First-principles data

amorphous phase of ZrO₂, reaction Zr-O + NH3 → Zr-NH2 + H-O of one molecule with one Zr-O bond, one representative bond, d(Zr–O) = 2.02 Å, forming ∠Zr–O–Zr = 107° and 145°, attacked Zr bound to 7 O, leaving O to 3 Zr by r²SCAN+rVV10 (remark: a learned potential made the glass; other bonds change too; rough, as the saddle's unstable mode wasn't resolved; the attacked bond doesn't fully break) => transition-state ΔZPE with respect to the free molecule and the bare glass 0.10 eV
Ta (space group Im-3m, cubic), under (123)[11-1] shear, all other stress components relaxed by RPBE (remark: not checked against measurements; the structure may change to another form before the highest stress; the functionals may not fail in the same way) => engineering shear strain γ at the ideal shear strength 23.4 %
layered hexagonal (held flat) ZnO with uncompensated vacancies on 6.25% of the O sites, no external stress, supercell composition Zn₄₈O₄₅ by PBEsol (remark: not checked against measurements) => a-axis length 3.367 Å, unit-cell edge c 4.517 Å
OH-terminated amorphous SiO₂ (4.1 OH nm⁻²), RuO4 adsorbed on a full inhibitor layer of acetic acid (bound by AcOH + OH* → C2H3O2* + H2O; 3.4 per nm²), in-plane cell area 1.45 nm², pressure of the gas 10 Pa by transition-state theory on optB88-vdW//r²SCAN+rVV10 (remark: not checked against measurements; one patch of a glass that a learned potential made; the slab has a lower form; with estimated vibrations) => log10 of the equilibrium fractional coverage by the intact molecule at 250 °C, ignoring reactions -6.2
OH-terminated m-HfO₂(-111) (terminal OH: 2.3 nm⁻², bridging OH: 2.3 nm⁻²), surface Hf atom (bonded to 6 O, and to N of the adsorbate; 1.7 Å below the adsorbate-free surface's top heavy atom; one of 2 alike) beside the adsorbed product of the step O-Hf(NEtMe)3* → O-Hf(NEtMe)(NMeCHMe)* + HNEtMe (earlier: Hf(NEtMe)4 binds at O-H and loses NEtMe as HNEtMe), coverage 0.76 × 10¹⁴ cm⁻² by PBEsol ΔSCF on r²SCAN+rVV10 geometries (remark: its lab check passed, but had no case like this; the product may have lower forms; less sure, as electrons probably drifted into a level that the hole pulls down; less sure for a transition metal in a compound) => Hf 4f7/2 CLS relative to the substrate component -0.19 eV
gas-phase ion-pair formation e⁻ + ZnH(iPr) → ZnH⁻ + iPr⁺ + e⁻ by ωB97M-V//ωB97X-D3(BJ) (remark: not checked against measurements; unsure, as CCSD(T) disagrees) => thermodynamic threshold energy at 0 K 9.06 eV
heavily doped Si (Fd-3m) with In substituting for 0.463% of the host atoms (2.3×10²⁰ cm⁻³), host at its undoped r2SCAN lattice constants, with an ordered array of neutral impurities by r²SCAN (remark: not checked against measurements) => spin–orbit coupling (SOC) contribution to the depth of E_F below the valence band top for the pure host with rigid bands at the same hole density 0.015 eV
amorphous 3:1:2 indium-gallium-zinc oxide, hydroxyl's O at interstitial H (charge -1; with two electrons trapped on metals) by HSE06 ΔSCF on r²SCAN geometries (remark: a learned potential made the glass; without the cell's charged background, about 0.2 eV higher per unit of positive charge; most sites may ionize in a larger cell; some sites aren't minima in HSE06; some sites include a lasting rearrangement of the glass; most sites are probably less stable than at charge +1) => average O 1s chemical shift from the mean oxygen binding energy in the defect-free film (20 sites) 1.29 eV, O 1s core-level binding energy shift relative to the O average in the defect-free film (minimum over 20 sites) 0.37 eV, O 1s BE shift vs. the defect-free film's O mean (highest of 20 sites) 2.40 eV, O 1s core-level binding energy shift relative to the O average in the defect-free film, averaged over the 6 sites bonded to 2 In and 1 Zn 1.52 eV, O 1s core-level binding energy shift relative to the O average in the defect-free film, averaged over the 3 sites bonded to 1 In and 1 Ga 1.42 eV
gaseous Rh(MeCp)(cod), name: (1,5-cyclooctadiene)(methylcyclopentadienyl)rhodium by r²SCAN-D4//ωB97X-D3(BJ) (remark: not checked against measurements) => ionisation energy (vertical) 6.77 eV, AIE 6.38 eV
gas-phase dissociative electron attachment e⁻ + GeMe2(CF3) → GeMe2⁻ + CF3 by r²SCAN-D4//ωB97X-D3(BJ) (remark: not checked against measurements) => thermodynamic threshold energy at 0 K 1.45 eV
amorphous InGaZnO₄ with a surface OH density of 6.9 nm⁻², surface Ga atom (bonded to 4 O, and to F of the adsorbate; 1.1 Å below the adsorbate-free surface's top heavy atom) beside the adsorbed product of the step O-H* + WF6 → O-WF5* + HF, coverage 0.86 × 10¹⁴ cm⁻² by r²SCAN ΔSCF on r²SCAN+rVV10 geometries (remark: its lab check passed, but had no case like this; one small patch, and a learned potential made the glass; the surface is metastable, as it has a lower form; its calibration, in a metal, may not carry over; the product may have lower forms) => E_B(Ga 2p3/2) (adsorbate-free surface E_vac = 0, calibrated to one experimental line) 1122.46 eV
pristine bixbyite-type In₂O₃(111), C atom (in C2H5S; bonded to 2 H, C and S) of reacted EtSH (split into C2H5S (on In) and H (on O)), coverage 0.56 × 10¹⁴ cm⁻² by r²SCAN on r²SCAN+rVV10 geometries (remark: other products may be lower) => initial-state Bader charge of C (no core hole) -0.08 e, Bader charge of C with the core hole (hole charge included) -1.05 e, Bader electrons gained by the adsorbate upon core-hole creation (overestimates the charge transfer) 0.24
gaseous TiF2(OH)2, name: difluorodihydroxotitanium by ωB97X-D3(BJ) => distance from central Ti to ligand F 1.765 Å, distance from central Ti to ligand O 1.776 Å, θ_F-Ti-F 109 degrees, smallest F–Ti–O valence angle 109 degrees, largest F–Ti–O bond angle 110 degrees, θ_O-Ti-O 110 degrees
hydroxylated α-Al2O3(1-102), with 4.1 terminal OH and 4.1 bridging OH per nm², recoil ejection of OH from the surface, OH with 1 O-Al bond to the surface given 6.946 eV of translational energy straight out along the normal, its O starting 0.75 Å under the highest atom, single run in a 1.22 nm² cell at 0 K by r²SCAN molecular dynamics => PE gain (t = 6.26 fs) 1.26 eV, PE gain (t = 13.44 fs) 2.83 eV, PE gain (t = 21.89 fs) 4.02 eV, PE gain (t = 30.89 fs) 4.83 eV, PE gain (t = 42.89 fs) 5.40 eV
amorphous phase of Zr₂Al₂O₇, reaction Al-O + NH3 → Al-NH2 + H-O of one molecule with one Al-O bond, bond with min. E_TS among those tested by rev-vdW-DF2 on r²SCAN+rVV10 geometries (remark: barely checked against measurements; a learned potential made the glass; probably about 0.2 eV too low, to judge by coupled cluster on molecules; the search is unsure in glasses with a metal; the attacked bond doesn't fully break) => energy barrier relative to the most stable pre-reaction complex at the bond 1.28 eV
pristine TiN(100), reaction C4H12NSi* + H2O → C4H13NOSi + H* at a full inhibitor layer of bis(dimethylamino)dimethylsilane (bound by SiMe2(NMe2)2 → SiC4H12N* + C2H6N*; 1.1 per nm²), A = 1.78 nm² per cell by RPBE//r²SCAN+rVV10 (remark: r2SCAN+rVV10 missed its lab check on layers' densities and losses; from a constrained structure, not a true saddle; its electronic state is in doubt) => transition-state energy relative to the separated reactants 2.19 eV
Al (space group Fm-3m, cubic), (111) cleavage with Pb replacing Al atoms at the fracture plane, Pb coverage 3.63 atoms nm⁻² or 1 per 4 primitive 1×1 cells, no net cell charge, cleavage through a 2.30 Å interlayer gap by r²SCAN (remark: not checked against measurements) => relaxed W_sep (total for the two surfaces) 0.644 J/m^2
fragmentation of an isolated SeO₂(OH) molecule into SeO₂⁻ and OH upon electron attachment by CCSD(T)//ωB97X-D3(BJ) (remark: not checked against measurements) => thermodynamic threshold energy at 0 K -0.86 eV
h-BN, interstitial Cr by r²SCAN+rVV10 (remark: a lower state may be missing) => number of singly occupied orbitals in the +2 charge state 4, number of singly occupied orbitals in the +1 charge state 5, number of singly occupied orbitals in the 0 charge state 0.0, number of singly occupied orbitals in the -1 charge state 3, Cr site-projected magnetic moment inside the PAW augmentation sphere, defect charge +2 3.31 μ_B, Cr site-projected magnetic moment inside the PAW augmentation sphere, defect charge +1 3.75 μ_B
amorphous In-Ga-Zn oxide (In:Ga:Zn = 1:2:1), O atom (bonded to 3 In and 1 Zn at 2.05 to 2.26 Å), defect-free, quenched sample 3 by HSE06 on r²SCAN geometries (remark: such values missed their lab check; a learned potential made the glass) => oxygen-17 quadrupolar coupling C_Q -2.87 MHz
AlN (space group P63mc), ordered alloy with In on 1 of 8 Al sites, wurtzite structure, neutral Al7InN8 cell of symmetry P3m1, in shear on (10-10) along [-12-10], other stresses relaxed by HSE06 on r²SCAN geometries (remark: not checked against measurements; earlier instabilities weren't tested) => estimated ideal shear strength (ISS) at the peak strain from r2SCAN 17.6 GPa
Si(001)-(2×1):H with rebonded SB steps, reaction Si3H8(g) + H* → SiH3* + Si2H6(g) (exchange with a surface group; the molecule's Si atom gives one of its own H atoms to the leaving group, and takes the surface's) at a surface Si atom that is rebonded to a step, A = 4.73 nm² per surface cell by transition-state theory on ωB97M-V//r²SCAN+rVV10 (remark: not checked against measurements; a lower path may exist) => base-10 logarithm of the per-site rate (s⁻¹, per free site) of barrier crossing from the gas at 1 Torr and 400 °C -9.2, base-10 logarithm of the per-site rate (s⁻¹, per free site) of barrier crossing from the gas at 1 Torr and 600 °C -6.8, base-10 logarithm of the per-site rate (s⁻¹, per free site) of barrier crossing from the gas at 1 Torr and 800 °C -5.2, base-10 logarithm of the per-site rate (s⁻¹, per free site) of barrier crossing from the gas at 1 Torr and 1000 °C -4.1, log10(k/s⁻¹) from the adsorbed state at 400 °C -1.7, log10(k/s⁻¹) from the adsorbed state at 600 °C 1.6
gaseous [V(OH)4]2 by ωB97M-V//PBE0-D3(BJ) (remark: a ground state's spin is unsure) => spin multiplicity 2S+1 of the electronic ground state 3
BH(PH₃)⁺ + H dissociation pathway of isolated BH₂(PH₃)⁺ by ωB97M-V//ωB97X-D3(BJ) (remark: not checked against measurements) => dissociation energy D_0 4.58 eV
an isolated pair of neutral Be and Sc atoms, lowest electronic state found, head-on collision, by centre-of-mass energy by scalar-relativistic LDA (remark: not checked against measurements) => classical turning point at 1 eV 1.711 Å, classical turning point at 3 eV 1.485 Å, classical turning point at 10 eV 1.166 Å, classical turning point at 30 eV 0.932 Å, classical turning point at 100 eV 0.684 Å, classical turning point at 300 eV 0.4576 Å
gas-phase reaction [Ga(OSiMe3)3]2 → 2 Ga(OSiMe3)3 by a collision-limit estimate on r²SCAN-D4//PBE0-D3(BJ) (remark: not checked against measurements) => maximum possible log10 k∞ at 200 °C, k∞ in s⁻¹ -4.4, maximum possible log10 k∞ at 300 °C, k∞ in s⁻¹ 0.2, maximum possible log10 k∞ at 400 °C, k∞ in s⁻¹ 3.4
the reaction Ta(NH2)F3* → TaF3* + NH2* on N-terminated ε-TaN(10-11) by optB88-vdW//rev-vdW-DF2 (remark: the same calculation in rev-vdW-DF2 missed its lab check) => activation energy (E_a) relative to the adsorbed reactant state 0.70 eV
a (110) superlattice of perovskite SrTiO3 and LaAlO3, 2 and 2 cation planes in turn, stress-free, space group P2/m, pseudocubic axes a ≤ b by LDA (remark: the same calculation in r2SCAN+rVV10 missed its lab check; omits the quantum motion that keeps real SrTiO3 non-polar) => soft-mode frequency along the a axis 161 cm⁻¹, soft phonon frequency for polarization along b 185 cm⁻¹, frequency of the c-polarised soft phonon 159 cm⁻¹, proportion of the ionic dielectric response along a arising from the soft phonon 0.39, soft-mode share of the b-axis lattice permittivity 0.31, soft-mode dielectric strength normalised to the sum over all polar phonons (E ∥ c) 0.62
antiparallel bilayer of ZrSe2 on GaSe sliding from AbbA BaC to AbbA CbA stacking, stacking sequence read from the bottom up, capital letters denote anions, lattice-matched by strain by optB86b-vdW (remark: not checked against measurements) => lattice parameter 3.768 Å, change in the electrostatic potential rise from the vacuum below to the vacuum above -59.7 mV, half the magnitude of the change in 2D out-of-plane polarization on switching 0.264 pC/m
free pair of neutral aluminum and thallium atoms, lowest-energy electronic solution found, vs. two non-interacting atoms by scalar-relativistic r²SCAN (remark: not checked against measurements; lacks spin-orbit coupling, which matters here) => interatomic potential at 1.6 Å 10.43 eV, interatomic potential at 1.8 Å 3.919 eV, interatomic potential at 2 Å 0.795 eV, interatomic potential at 2.2 Å -0.641 eV, interatomic potential at 2.4 Å -1.215 eV
the gas-phase ion-pair formation e⁻ + Li(O2CH) → Li⁺ + O2CH⁻ + e⁻ by B2GP-PLYP-D3(BJ)//ωB97X-D3(BJ) (remark: not checked against measurements) => thermodynamic threshold energy at 0 K 7.28 eV
RuO₄* → RuO₃* + O* on Ru(0001) precovered with 5.9 NH/nm², in-plane cell area 1.02 nm² by optB88-vdW//rev-vdW-DF2 (remark: the same calculation in rev-vdW-DF2 missed its lab check on clean surfaces' barriers; an adsorbed state may be short-lived) => activation energy (E_a) relative to the adsorbed reactant state 0.03 eV